Calculated properties

Crystal, Symmetry, Method, Remark, Magnetization M [Bohr magnetons per atom]
Sb5Se5S2, C2/m, r2SCAN+rVV10, -, 0.00
GeSi2N2, Cmc21, r2SCAN meta-GGA, -, 0.00
V3O7, C2/c, r2SCAN+U, the magnetic order is undecided, 0.10
GeSi7C8, P-4m2, r2SCAN meta-GGA, -, 0.00
Bi14O14(TeO3)4Te3, Fmm2, r2SCAN+rVV10, -, 0.00
Fe3Al2Si3O12, Ia-3d, r2SCAN+U, the magnetic order is undecided, 0.00
defect chalcopyrite ZnGa2Te4, I-4, r2SCAN+rVV10, -, 0.00
TaV2 Laves phase, Fd-3m, r2SCAN meta-GGA, -, 0.00
Sc4As3Se, Pm-3m, r2SCAN meta-GGA, -, 0.00
MgSnN2, Cmmm, HSE06 hybrid DFT, -, 0.00
Bi2O2(TeO3), C2, r2SCAN+rVV10, -, 0.00
Li4CuHgGe2, P-4m2, r2SCAN+rVV10, -, 0.00
Sc3MgO, Pm-3m, r2SCAN meta-GGA, -, 0.00
NbF4, I4/mmm, optB86b-vdW, -, 0.00
Li4Al3Ge3Nb5O25, P1, r2SCAN meta-GGA, -, 0.00
Au4Ga3, I-43d, r2SCAN meta-GGA, -, 0.00
RuVO4, P-421m, r2SCAN meta-GGA, -, 0.00
KCoPt2O6, P-31m, r2SCAN+U, -, 0.00
Ti4Nb3C2N5, R-3m, r2SCAN meta-GGA, -, 0.00
Ta9Ru7, Pm-3m, r2SCAN meta-GGA, -, 0.14
Mg3SnBr3, Pm-3m, DFT (PBEsol), the magnetic order is undecided, 0.03
CuSeO3, Pnma, r2SCAN+U, -, 0.00
Ag2Au2SiSe4, C2, r2SCAN+rVV10, -, 0.00
KPt2S3, R-3m, optB86b-vdW, -, 0.00